- trigonal ScInN2 (P3m1), m/n superlattice, m = 1, n = 1: PBEsol shear modulus (VRH average) 46.83 GPa, VRH-averaged elastic modulus E 126.3 GPa, highest Gamma-point phonon wavenumber of the calculated cell 560.3 cm-1, Poisson's ratio (Voigt–Reuss–Hill average) 0.348, polycrystalline longitudinal sound velocity 6.179 km s⁻¹, aggregate shear-wave velocity V_S 2.980 km s⁻¹
- trigonal CdZn3SeSTe2 (P3m1), m/n superlattice, m = 1, n = 1: LDA bulk modulus 58 GPa
- ZrScRu6C2 (P4/mmm), 2 + 2 superlattice: PBE density of states N(E) averaged over approximately E_F ± 0.4 eV 0.462 states/eV per atom
- tetragonal TiNbRu4Al2 (P4/mmm), m/n superlattice, m = 1, n = 1: revPBE (remark: doubtful: it includes the strain energy of another functional's geometry) ΔE_f -0.65 eV/atom
- trigonal Cd4TeSSe2 (P3m1), m/n superlattice, m = 1, n = 1: LAK theoretical energy gap 0.74 eV
- In2Te3, sheet: PBE+D3(BJ) a-axis lattice constant 4.194 Å, mean nearest-neighbour distance 2.922 Å, thickness excluding van der Waals radii 7.050 Å
- monoclinic Ga4PAsBiSb (Cm), m/n superlattice, m = 1, n = 1: LDA (remark: doubtful: it includes the strain energy of another functional's geometry) ΔE_f -0.11 eV/atom
- indium monosulfide (InS), two-dimensional structure, two monolayers stacked with a 180° twist, sulfur above sulfur: PW91 theoretical lowest direct bandgap 1.556 eV
- hexagonal Ba2AgAuBi2 (P-6m2), m/n superlattice, m = 1, n = 1: PET-OMAD-S (machine-learned potential) bulk modulus 39 GPa
- tungsten disulfide (WS2), two-dimensional structure, two monolayers stacked with a 180° twist, sulfur above sulfur: r2SCAN+rVV10+SOC conduction band minimum below the vacuum level 4.00 eV
- cobalt chloride (CoCl2), two-dimensional structure, 2L, parallel orientation, Cl eclipsing Cl: rev-vdW-DF2 net magnetization 1.00 Bohr magnetons per atom
- Zn2SeS (P-4m2): Stillinger-Weber (force field) mean atomic volume 21.5 A^3/atom
- SnSSe, two-dimensional structure, two monolayers stacked with a 180° twist, sulfur above sulfur: LDA (remark: doubtful) conduction band minimum below the vacuum level 5.39 eV
- orthorhombic MnCoPt2Pd2Ni2 (Pmmm), m/n superlattice, m = 2, n = 2: PBEsol density of states N(E) averaged over approximately E_F ± 0.4 eV 1.150 states/eV per atom, spin polarization near the Fermi level -33.29 %, largest single-site spin moment (m_max) 3.521 μ_B
- orthorhombic KLaBi (Imm2): PBE mean atomic volume 38.8 A^3/atom
- monoclinic Sn2Pb2S2SeTe (Pm), m/n superlattice, m = 4, n = 4: PBEsol ΔE_f -0.42 eV/atom